Simulation summary

When Al₃PtSr (I4mm, #107) is calculated with r2SCAN meta-GGA, the lattice constant a is 4.353 Å, the lattice constant c is 10.95 Å, the density is 5.821 g/cm³ and the mean distance to the nearest neighbour is 2.670 Å.
When WZr₂N₃ (P3̄m1, #164) is calculated with DFT-LDA, the volume is 10.9 Å³ per atom.